First-principles data

[r²SCAN] LiBa3N in C2/m: formation energy = -0.39 eV per atom
[GGA-PBEsol] strontium zinc beryllium oxide (SrZn₂BeO₄) in I-42m, temperature: 300, grain: 20: lattice thermal conductivity in its best direction at 300 K by the Boltzmann equation in PBEsol = 7.63 W/(m K), mean lattice thermal conductivity with one isotope of each element at 300 K by the Boltzmann equation in PBEsol = 6.75 W/(m K), share of the heat-carrying phonons' scattering that is by four-phonon collisions at 300 K by the Boltzmann equation in PBEsol = 8.3 %, free path beyond which half of the heat is carried at 300 K by the Boltzmann equation in PBEsol = 32.3 nm, lattice thermal conductivity along a at 300 K by the Boltzmann equation in PBEsol = 7.63 W/(m K), lattice thermal conductivity along b at 300 K by the Boltzmann equation in PBEsol = 7.63 W/(m K)
[r2SCAN+U] barium manganese iron oxide (BaMn₂Fe₄O₁₁) in Cc: density = 5.47 g/cm³, energy above competing phases = -15 meV/atom
[r2SCAN+rVV10] Al₂SbAs (100) in P-4m2: surface energy = 0.82 J/m²